Task: estimate the HSE06-D3(BJ)//r2SCAN+rVV10 with a ωB97M-V cluster correction result for the reaction Si-O-H* + GaMe3 → Si-O-GaMe2* + CH4 (next cycle's ligand exchange; following O-H* + SiCl4 → O-SiCl3* + HCl and then O-SiCl3* + H2O → O-SiCl2(OH)* + HCl and then O-SiCl2(OH)* + H2O → O-SiCl(OH)2* + HCl and then O-SiCl(OH)2* + H2O → O-Si(OH)3* + HCl; the grafted Si is bonded to one O of the surface) on α-cristobalite SiO₂(101) at a hydroxyl coverage of 4.9 nm⁻² (one OH per silanol Si) (A_cell = 1.63 nm²) (remark: r2SCAN+rVV10 missed its lab check on barriers).
Answer: energy barrier relative to the adsorbed reactants 0.92 eV, relative energy of the TS (separated reactants = 0) 0.05 eV, E(TS) − E(adsorbed products) 1.65 eV and effective barrier with desorption included (largest climb from any state to a later one along the reaction path) 0.92 eV